{"compound": "zirconium titanium silicide (ZrTi3Si4)", "space_group": "Pm", "method": "DFT-r2SCAN", "resistivity at 300 K [μΩ cm]": 22.3}
{"compound": "intermetallic Au4PdIn", "space_group": "C2/m", "method": "DFT-PBEsol", "resistivity at 300 K [μΩ cm]": 7.2}
{"compound": "scandium hafnium tin nitride (Sc3HfSn2N2)", "space_group": "P3m1", "method": "DFT-PBEsol", "resistivity at 300 K [μΩ cm]": 17.1}
{"compound": "intermetallic Nb2RuAl3", "space_group": "R-3m", "method": "DFT-PBEsol", "resistivity at 300 K [μΩ cm]": 48.7}
{"compound": "tantalum titanium silicide (TaTiSi2)", "space_group": "Amm2", "system": "constrained to the ZrTiSi2 lattice", "method": "DFT-r2SCAN", "resistivity at 300 K [μΩ cm]": 38.9}
{"compound": "Heusler HfNi2Al", "space_group": "Fm-3m", "method": "DFT-PBEsol", "resistivity at 300 K [μΩ cm]": 35.4}
{"compound": "yttrium cobalt carbide (YCoC2)", "space_group": "Amm2", "method": "DFT-r2SCAN", "remark": "doubtful", "resistivity at 300 K [μΩ cm]": 58.6}
{"compound": "Nb3Mo5", "space_group": "Fmmm", "method": "DFT-PBEsol", "resistivity at 300 K [μΩ cm]": 4.6}
{"compound": "CaZn2Sn", "space_group": "Fm-3m", "method": "DFT-PBEsol", "resistivity at 300 K [μΩ cm]": 17.0}
{"compound": "TiNbGeC", "space_group": "P-6m2", "method": "DFT-PBEsol", "resistivity at 300 K [μΩ cm]": 28.4}
{"compound": "intermetallic LuRuSn", "space_group": "P4/nmm", "method": "DFT-r2SCAN", "resistivity at 300 K [μΩ cm]": 32.6}
{"compound": "intermetallic Sr2Cu2Ag", "space_group": "Immm", "method": "DFT-PBEsol", "resistivity at 300 K [μΩ cm]": 24.2}